## NaCl-type indium monoarsenide, neutral Fe$_{\mathrm{i}}$ center, supercell size: 32 atoms
r²SCAN results
near-Fermi-level density of states (DOS, window half-width ≈ 0.4 eV): 0.435 states/eV per atom
spin polarization around the Fermi energy: 6.57 %
net spin magnetization integrated over the cell: 3.669 Bohr magnetons
maximum local spin moment: 2.760 Bohr magnetons

## Pb$_{2}$Se$_{2}$SnTe (space group No. 156), neutral V$_{\mathrm{Se}}$ center (next to 3 Pb and 3 Sn), 24-atom simulation cell, with respect to the elemental phases
PBEsol results
defect formation energy: 2.12 eV

## Na2AcBiSe4 (space group P2/m)
PBEsol results
calculated max. energy gap near E$_{F}$: 1.418 eV
calculated E$_{LUMO}$ − E$_{HOMO}$: 1.418 eV

## (010)-oriented HgIn$_{4}$Se$_{3}$ surface (space group No. 31), slab thickness = 8.0 Å
HSE06 results
VBM depth below vacuum: 4.27 eV